DFT results

When a near-interface Si vacancy, HfO2/SiO2 on (001) Si0.5Ge0.5 strained to the Si lattice (d = 7.4 Å from interface 1 on the Si0.5Ge0.5 side, upper Si0.5Ge0.5 (001) face contacting SiO2, 4×Si coordination) is calculated with HSE (remark: one site in one model; a metastable level; a nearby site is lower; a lower state of another sort isn't counted; not converged with the cell's size; this method missed its lab check), the E_t − E_v (0/-1), Si0.5Ge0.5 is 0.12 eV, the E_C − E_t (0/-1, Si0.5Ge0.5) is 0.62 eV, the 0/-1 CTL referenced to the VBM of amorphous SiO2 is 4.63 eV, the depth of the (0/-1) defect level below the conduction band edge of amorphous SiO2 is 2.84 eV, the 0/-1 CTL referenced to the VBM of amorphous HfO2 is 3.85 eV and the depth of the (0/-1) defect level below the conduction band edge of amorphous HfO2 is 1.70 eV.

We ran r²SCAN on interstitial H near the interface of SiO2 on Si0.5Ge0.5(001) strained to Si (8.6 Å inside Si0.5Ge0.5 from interface 1, neighbours 1 Ge + 1 Si (charge +1) and 1 Si (charge -1)) (remark: one site in one model; one charge is only metastable; includes a wider rearrangement of the stack; the same calculation in HSE06 missed its lab check) and found that its E_t − E_v (0/-1), Si0.5Ge0.5 is -0.17 eV.